First-principles data

| Crystal | Functional | Remark | log10(k_rev/s⁻¹) at 300 °C, per site at unit coverages | log10 of the probability of reaction per surface impingement from the gas at 300 °C |
|---|---|---|---|---|
| elementary step SiCl3OC(CH3)(CHC(CH3)(O))(ads) → SiCl2OC(CH3)(CHC(CH3)(O))(ads) + Cl(ads) on NiSi(010) with Ni/Si termination, indexed with axes b < a < c | harmonic transition-state theory on RPBE//rev-vdW-DF2 | may include a sideways shift of the top layer, which this method favours | -5.0 | -10.1 |